AlRh (Pm3̄m, No. 221), randomly placed Ni atoms on Rh sites, Rh-site fraction 6%, overall site fraction 2.8/100 / DFT (PBEsol) / shortest Ni–Ni distance 3.04 Å / closest Ni···Rh contact 2.94 Å / closest Ni···Al contact 2.51 Å / shortest Rh–Rh distance 2.95 Å / closest Rh···Al contact 2.55 Å / shortest Al–Al distance 2.87 Å